First-principles data

[r²SCAN+rVV10] Ir(111), with a quarter layer of O in fcc hollows (2×2), surface Ir atom (bonded to 9 Ir, and to Cl of the adsorbate; 1.2 Å below the adsorbate-free surface's top heavy atom; one of 2 alike) beside intact adsorbed SnCl4, coverage 0.98 per nm² (remark: at best metastable, as a reacted form is lower): shortest bond length Ir-Ir = 2.71 Å, longest bond length Ir-Ir = 2.76 Å, bond length Ir-Cl (to the adsorbate) = 2.38 Å